compound	symmetry	case	functional	remark	⁹¹Zr Fermi contact term A_iso [MHz]
HfZrO4	Pc	C on O's site next to Sc on Hf's site, polar orthorhombic phase, Hf and Zr in alternate (001) planes, charge +2, spin 1/2, on the O site with 1 Hf and 2 Zr at a mean 2.11 Å, about C1 symmetry, nucleus: Zr with 7 O at 2.09 to 2.26 Å, 3.21 Å from the atom with the most spin	r²SCAN on HSE06 geometries	the isotropic part is numerically unsure by about 3 MHz; the isotropic part lacks core polarization; in a test radical the isotropic part was over 25% off the all-electron value	-15.2
monoclinic ZrO2	P21/c	Hf on Zr's site next to Ti on Zr's site, charge -1, spin 1/2, about C1 symmetry, nucleus: Zr with 7 O at 2.06 to 2.29 Å, 3.43 Å from the atom with the most spin	DD-PBE0 on HSE06 geometries	hardly checked against measurements for such a metal; the isotropic part is numerically unsure by about 3 MHz; the isotropic part lacks core polarization	-4.61